Simulation summary

Within DFT (r2SCAN), tetragonal Ir2RhGa4 (I4/mmm, tetragonal) is found to have a DOS within ~0.4 eV of EF of 0.403 states/eV per atom.
tetragonal Ti5Ge2Sb (I4/mcm, tetragonal) was studied in DFT (r2SCAN), where its DOS within ~0.4 eV of EF equals 0.944 states/eV per atom.
Within r²SCAN+D3(BJ), Ge substituting for Si in orthorhombic V4C2Si (Cmcm, orthorhombic) (1 in 6) is found to have a DOS within ~0.4 eV of EF of 0.557 states/eV per atom.
Within DFT-PBEsol, a neutral Cu-on-Ge antisite in monoclinic Au8CuGe2 (C2/m, monoclinic) (33-atom cell) is found to have a DOS within ~0.4 eV of EF of 0.296 states/eV per atom.
In substituting for As in Cu3AsS4 (P-43m) (1 in 4) was studied in hybrid DFT (HSE06), where its DOS within ~0.4 eV of EF equals 0.328 states/eV per atom.
Si3GeSn2 (P3m1) was studied in DFT (r2SCAN), where its DOS within ~0.4 eV of EF equals 0.160 states/eV per atom.
Within DFT (r2SCAN), a neutral Si-on-Te antisite (site 2 of 2) in Sc8SiAs3Te4 (R-3m) (32-atom cell) is found to have a DOS within ~0.4 eV of EF of 0.327 states/eV per atom.
Within PBEsol+SOC, tetragonal MoCo3 (I4/mmm, tetragonal) is found to have a DOS within ~0.4 eV of EF of 1.165 states/eV per atom, a largest single-site spin moment (m_max) of 0.996 μ_B and a maximum absolute local orbital moment of 0.052 μ_B.
The neutral Hf self-interstitial in tetragonal ordered Hf1.5Zr0.5Mn (P4/mmm, tetragonal) (24-atom cell) was studied in DFT-PBEsol, where its DOS within ~0.4 eV of EF equals 1.075 states/eV per atom.
A neutral missing vanadium atom in cubic Hf3VC4 (Pm-3m, cubic) (32-atom cell) was studied in DFT (r2SCAN), where its DOS within ~0.4 eV of EF equals 0.249 states/eV per atom.
Within SOGGA, rhombohedral ZrTi6N7 (R-3m, rhombohedral) is found to have a DOS within ~0.4 eV of EF of 0.398 states/eV per atom.
Within HSE12s, the neutral C interstitial in hexagonal YScB4 (P6/mmm, hexagonal) (24-atom cell) is found to have a DOS within ~0.4 eV of EF of 0.229 states/eV per atom.
cubic Mg2Pt6B (Fm-3m, cubic) was studied in HISS, where its DOS within ~0.4 eV of EF equals 0.341 states/eV per atom.
Li substituting for Ag (site 3 of 3) in tetragonal Ca2Ag4ZnAl3 (P-4m2, tetragonal) (1 in 16) was studied in DFT-PBEsol, where its DOS within ~0.4 eV of EF equals 0.494 states/eV per atom.
orthorhombic Cd3SnS2Se2 (Pmm2, orthorhombic) was studied in DFT-PBEsol, where its DOS within ~0.4 eV of EF equals 0.137 states/eV per atom.
B substituting for Pt in 1T-platinum diselenide (P-3m1, trigonal) (1 in 9) was studied in GFN1-xTB (tight binding), where its DOS within ~0.4 eV of EF equals 0.348 states/eV per atom.
Within DFT-PBEsol, hexagonal Sc2Co3Ga (P63/mmc, hexagonal) is found to have a DOS within ~0.4 eV of EF of 1.237 states/eV per atom, a G_VRH of 64.40 GPa, a VRH Young's modulus of 169.9 GPa, an elastic constant C11 of 268.0 GPa, an elastic constant C12 of 96.82 GPa and an elastic constant C13 of 103.1 GPa.
Fe substituting for Cu in monoclinic Pt4Cu (C2/m, monoclinic) (1 in 6) was studied in DFT (r2SCAN) (remark: doubtful: the average over energy may be far from the value at the Fermi level itself, and can even change the other way), where its DOS within ~0.4 eV of EF equals 1.008 states/eV per atom.
Within DFT (r2SCAN), Zn substituting for Au in monoclinic PdAu (C2/m, monoclinic) (1 in 18) is found to have a DOS within ~0.4 eV of EF of 0.746 states/eV per atom.
Within r²SCAN+D3(BJ), As substituting for S (site 4 of 5) in trigonal ZrMo3S5Te3 (P3m1, trigonal) (1 in 20) is found to have a DOS within ~0.4 eV of EF of 0.220 states/eV per atom, a DOS spin polarization near EF of 20.13 % and a largest single-site spin moment (m_max) of 0.296 μ_B.
Within hybrid DFT (HSE06), monoclinic Sc4AuSeS2 (P2/m, monoclinic) is found to have a DOS within ~0.4 eV of EF of 0.447 states/eV per atom.
hexagonal TaNb2CN2 (P-6m2, hexagonal) was studied in SG4, where its DOS within ~0.4 eV of EF equals 0.343 states/eV per atom.
trigonal LaZrNi2Ge2 (P-3m1, trigonal) was studied in optPBE-vdW, where its DOS within ~0.4 eV of EF equals 0.608 states/eV per atom.
Within r²SCAN+rVV10, the neutral C interstitial in trigonal Ta2NbWCo8 (P3m1, trigonal) (36-atom cell) is found to have a DOS within ~0.4 eV of EF of 1.091 states/eV per atom, a DOS spin polarization near EF of -21.60 %, a net spin magnetization integrated over the cell of 37.8 μ_B and a largest single-site spin moment (m_max) of 1.821 μ_B.
Au substituting for Cu in monoclinic PtCuZn3 (C2/c, monoclinic) (1 in 6) was studied in vdW-DF2, where its DOS within ~0.4 eV of EF equals 0.287 states/eV per atom.
Al substituting for Sn (site 1 of 3) in orthorhombic La2Pd3ZnSn4 (C222, orthorhombic) (1 in 12) was studied in SG4, where its DOS within ~0.4 eV of EF equals 0.429 states/eV per atom.
Within BEEF-vdW, a neutral Ge-on-Rh antisite in orthorhombic La5Rh2Ge (Fmmm, orthorhombic) (32-atom cell) is found to have a DOS within ~0.4 eV of EF of 0.969 states/eV per atom.
tetragonal Y2ScAu2 (P4/mbm, tetragonal) was studied in DFT-PBEsol, where its DOS within ~0.4 eV of EF equals 1.186 states/eV per atom.
Within HSE06+D3(BJ), Al substituting for S (3-fold site) in monoclinic Sb2AsS2 (C2/m, monoclinic) (12.5% Al) is found to have a DOS within ~0.4 eV of EF of 0.152 states/eV per atom.
Within DFT-PBEsol, tetragonal Ni5Cu4 (I4/mmm, tetragonal) is found to have a DOS within ~0.4 eV of EF of 1.441 states/eV per atom, a DOS spin polarization near EF of -19.40 % and a largest single-site spin moment (m_max) of 0.215 μ_B.
Zn substituting for Al (5-fold site) in La2Pd4InAl3 (C222) (1 in 9) was studied in DFT (r2SCAN), where its DOS within ~0.4 eV of EF equals 0.605 states/eV per atom.
Within DFT-PBEsol, a neutral missing Ir atom (site 1 of 5) in tetragonal ordered Hf0.75Ti0.25Ir3 (P4/mmm, tetragonal) (32-atom cell) is found to have a DOS within ~0.4 eV of EF of 0.770 states/eV per atom.